Calculated properties

TaHfInC in P-3m1, #164 | MS-PBEl | E_f -0.58 eV/atom
Ti4GaAlN2 in P-6m2 | PBEsol | resistivity ρ at 300 K 21.3 uOhm cm